Simulation summary

## ordered TaSe$_{2.25}$S$_{0.75}$ (Pm)
r2SCAN+D3(BJ) results
mean distance from Se to its 3 nearest neighbours: 2.645 Å
mean distance from S to its 3 nearest neighbours: 2.538 Å

## W$_3$Se$_2$S$_3$Te (Cm)
r2SCAN+D3(BJ) results
mean distance from Se to its 3 nearest neighbours: 2.538 Å
mean distance from S to its 3 nearest neighbours: 2.405 Å

## Sn$_2$HfS$_2$Te$_3$Se (Cm)
rev-vdW-DF2 results
mean distance from Se to its 3 nearest neighbours: 2.708 Å
mean distance from Te to its 3 nearest neighbours: 3.029 Å

## Mo$_3$TaSe$_2$S$_4$Te$_2$ (Cm)
r2SCAN+D3(BJ) results
mean distance from Se to its 3 nearest neighbours: 2.549 Å
mean distance from S to its 3 nearest neighbours: 2.408 Å

## Pd$_3$PtTe$_2$Se$_6$ (P1)
r2SCAN+D3(BJ) results
mean distance from Se to its 3 nearest neighbours: 2.544 Å

## Zn5In2TeSe7 (Cm)
DFT-HSE06 results
mean distance from Se to its 3 nearest neighbours: 2.511 Å
mean distance from Te to its 3 nearest neighbours: 2.635 Å

## TiSn$_2$S$_4$TeSe (Cm)
r2SCAN+D3(BJ) results
mean distance from Se to its 3 nearest neighbours: 2.598 Å
mean distance from Te to its 3 nearest neighbours: 2.851 Å

## SnGe$_4$STe$_2$Se$_2$ (Pm)
DFT-PBEsol results
mean distance from Se to its 3 nearest neighbours: 2.646 Å
mean distance from Te to its 3 nearest neighbours: 2.841 Å

## ordered GaSe$_{0.5}$S$_{0.5}$ (Cm)
r2SCAN+D3(BJ) results
mean distance from Se to its 3 nearest neighbours: 2.443 Å
mean distance from S to its 3 nearest neighbours: 2.339 Å